Computed values

compound & system & method & remark & result \\
\hline
adsorbed Al(C2H5)2Cl on Al/Ni-terminated NiAl(110) & - & rev-vdW-DF2 & this method missed its lab check on binding energies & harmonic Gibbs free energy of adsorption at 10 Pa and 200 °C -0.02 eV; harmonic Gibbs free energy of adsorption at 10 Pa and 300 °C 0.24 eV \\
adsorbed AlH2(CH3) on the Al/Cu-terminated (001) facet of the η2 phase of CuAl (lattice parameters a > c > b) & - & RPBE//rev-vdW-DF2 & the same calculation in rev-vdW-DF2 missed its lab check on binding energies & harmonic Gibbs free energy of adsorption at 10 Pa and 200 °C -0.39 eV; harmonic Gibbs free energy of adsorption at 10 Pa and 300 °C -0.12 eV; harmonic Gibbs free energy of adsorption at 10 Pa and 400 °C 0.14 eV \\
CpH adsorbed on Al-terminated Ni2Al3(10-11) & - & rev-vdW-DF2 & this method missed its lab check on binding energies & harmonic Gibbs free energy of adsorption at 10 Pa and 200 °C -0.62 eV; harmonic Gibbs free energy of adsorption at 10 Pa and 300 °C -0.34 eV; harmonic Gibbs free energy of adsorption at 10 Pa and 400 °C -0.06 eV \\
adsorbed Al(C2H5)2Cl on Al/Sc-terminated Al3Sc(111) & - & optB88-vdW//rev-vdW-DF2 & the same calculation in rev-vdW-DF2 missed its lab check on binding energies & harmonic Gibbs free energy of adsorption at 10 Pa and 300 °C -0.18 eV; harmonic Gibbs free energy of adsorption at 10 Pa and 400 °C 0.09 eV \\
CH3NH2 adsorbed on Al/Ru-terminated RuAl(110) & - & rev-vdW-DF2 & this method missed its lab check on binding energies & harmonic Gibbs free energy of adsorption at 10 Pa and 200 °C 0.02 eV; harmonic Gibbs free energy of adsorption at 10 Pa and 300 °C 0.26 eV; harmonic Gibbs free energy of adsorption at 10 Pa and 400 °C 0.50 eV \\
SiBr3N(CH3)2 adsorbed on Si-terminated ZrSi2(021) (axes c < a < b) & - & rev-vdW-DF2 & this method missed its lab check on binding energies & harmonic Gibbs free energy of adsorption at 10 Pa and 200 °C 0.66 eV; harmonic Gibbs free energy of adsorption at 10 Pa and 300 °C 0.94 eV; harmonic Gibbs free energy of adsorption at 10 Pa and 400 °C 1.22 eV \\
CpH adsorbed on Al-terminated D023-ZrAl3(110) & - & optB88-vdW//rev-vdW-DF2 & the same calculation in rev-vdW-DF2 missed its lab check on binding energies & harmonic Gibbs free energy of adsorption at 10 Pa and 200 °C 0.07 eV; harmonic Gibbs free energy of adsorption at 10 Pa and 300 °C 0.34 eV; harmonic Gibbs free energy of adsorption at 10 Pa and 400 °C 0.60 eV \\
MoH2Cp2 adsorbed on Mo/Si-terminated tetragonal MoSi2(110) & - & RPBE//rev-vdW-DF2 & the same calculation in rev-vdW-DF2 missed its lab check on binding energies & harmonic Gibbs free energy of adsorption at 10 Pa and 200 °C 0.48 eV; harmonic Gibbs free energy of adsorption at 10 Pa and 300 °C 0.75 eV; harmonic Gibbs free energy of adsorption at 10 Pa and 400 °C 1.02 eV \\
N2H4 on the (100) surface of iridium & - & r²SCAN+rVV10//rev-vdW-DF2 & the same calculation in rev-vdW-DF2 missed its lab check on binding energies & harmonic Gibbs free energy of adsorption at 10 Pa and 200 °C -0.90 eV; harmonic Gibbs free energy of adsorption at 10 Pa and 300 °C -0.63 eV; harmonic Gibbs free energy of adsorption at 10 Pa and 400 °C -0.37 eV \\
SiCl2I2/NiSi(010) (Ni/Si-terminated, axis convention b < a < c) & - & optB88-vdW//rev-vdW-DF2 & the same calculation in rev-vdW-DF2 missed its lab check on binding energies & harmonic Gibbs free energy of adsorption at 10 Pa and 200 °C 0.40 eV; harmonic Gibbs free energy of adsorption at 10 Pa and 300 °C 0.65 eV; harmonic Gibbs free energy of adsorption at 10 Pa and 400 °C 0.91 eV \\
MeCpH(ads) on Rh(100) & MeCpH: 1-methylcyclopentadiene & optB88-vdW//rev-vdW-DF2 & the same calculation in rev-vdW-DF2 missed its lab check on binding energies & harmonic Gibbs free energy of adsorption at 10 Pa and 200 °C -1.18 eV; harmonic Gibbs free energy of adsorption at 10 Pa and 300 °C -0.89 eV; harmonic Gibbs free energy of adsorption at 10 Pa and 400 °C -0.61 eV \\